First-principles data

Within transition-state theory on rev-vdW-DF2//r2SCAN+rVV10, the reaction C5H13O2Si* + H* → C3H8 + C2H6O2Si* at a full inhibitor layer of trimethoxy(propyl)silane (bound by Si(nPr)(OMe)3 + H* → SiC5H13O2* + CH4O; 2.5 per nm²) on a-HfO<sub>2</sub> (6.7 OH/nm²) (1.19 nm² cell) (remark: r2SCAN+rVV10 missed its lab check on layers' densities and losses; one patch of a glass that a learned potential made; with estimated vibrations) is found to have a 250 °C rate constant in the forward direction, as log10(k/s⁻¹) of -5.6.
The reaction C4H9S* → C4H8 + S* + H* at a full inhibitor layer of butanethiol (bound by BuSH + OH* → C4H9S* + H2O; 3.0 per nm²) on hydroxylated monoclinic ZrO<sub>2</sub>(-111) with 4.5 bridging OH nm⁻² (1.33 nm² cell) was studied in transition-state theory on optB88-vdW//r2SCAN+rVV10 (remark: r2SCAN+rVV10 missed its lab check on layers' densities and losses; with estimated vibrations), where its 250 °C rate constant in the forward direction, as log10(k/s⁻¹) equals -7.9.
The reaction C2H5S* → C2H4 + S* + H* at a full inhibitor layer of ethanethiol (bound by EtSH + OH* → C2H5S* + H2O; 4.5 per nm²) on amorphous Al2O3 with 7.2 OH per nm² (1.11 nm² cell) was studied in transition-state theory on rev-vdW-DF2//r2SCAN+rVV10 (remark: r2SCAN+rVV10 missed its lab check on layers' densities and losses; one patch of a glass that a learned potential made; the slab has a lower form; with estimated vibrations), where its 250 °C rate constant in the forward direction, as log10(k/s⁻¹) equals -7.8.
Within transition-state theory on ωB97M-V//r2SCAN+rVV10, the reaction C2H5O* → C2H4 + O* + H* at a full inhibitor layer of ethanol (bound by EtOH + OH* → C2H5O* + H2O; 3.4 per nm²) on a-WO<sub>3</sub> surface (4.1 OH nm⁻²) representing the native oxide of tungsten (1.46 nm² cell) (remark: r2SCAN+rVV10 missed its lab check on layers' densities and losses; a lower path may exist; may be too low, as electrons probably enter the slab's coarsely sampled conduction band; one patch of a glass that a learned potential made; with estimated vibrations) is found to have a 250 °C rate constant in the forward direction, as log10(k/s⁻¹) of -5.2.
Within transition-state theory on rev-vdW-DF2//r2SCAN+rVV10, the reaction C4H9S* → C4H8 + S* + H* at a full inhibitor layer of butanethiol (bound by BuSH + OH* → C4H9S* + H2O; 5.2 per nm²) on a-InGaZnO<sub>4</sub> (6.9 OH/nm²) (1.16 nm² cell) (remark: r2SCAN+rVV10 missed its lab check on layers' densities and losses; one patch of a glass that a learned potential made; other bonds change too; the slab has a lower form; with estimated vibrations) is found to have a 250 °C rate constant in the forward direction, as log10(k/s⁻¹) of -3.9.
Within transition-state theory on rev-vdW-DF2//r2SCAN+rVV10, the reaction C3H7O* → C3H6 + O* + H* at a full inhibitor layer of isopropanol (bound by iPrOH → C3H7O* + ½ H2; 3.8 per nm²) on clean (0001) facet of Ru (1.57 nm² cell) (remark: r2SCAN+rVV10 missed its lab check on layers' densities and losses; the saddle may be that of another motion; with estimated vibrations) is found to have a 250 °C rate constant in the forward direction, as log10(k/s⁻¹) of 4.2.
The reaction C5H13O2Si* + H* → C3H8 + C2H6O2Si* at a full inhibitor layer of trimethoxy(propyl)silane (bound by Si(nPr)(OMe)3 + H* → SiC5H13O2* + CH4O; 1.6 per nm²) on a-Ta<sub>2</sub>O<sub>5</sub> (4.7 OH/nm²) (1.27 nm² cell) was studied in transition-state theory on optB88-vdW//r2SCAN+rVV10 (remark: r2SCAN+rVV10 missed its lab check on layers' densities and losses; one patch of a glass that a learned potential made; the slab has a lower form; with estimated vibrations), where its 250 °C rate constant in the forward direction, as log10(k/s⁻¹) equals -3.4.
Within transition-state theory on optB88-vdW//r2SCAN+rVV10, the reaction C2H5S* → C2H5* + S* at a full inhibitor layer of ethanethiol (bound by EtSH → C2H5S* + ½ H2; 6.1 per nm²) on clean (111) facet of Cu (1.48 nm² cell) (remark: r2SCAN+rVV10 missed its lab check on layers' densities and losses; a higher saddle may lie on the way; a surface atom is also pulled from its site) is found to have a 250 °C rate constant in the forward direction, as log10(k/s⁻¹) of 3.7.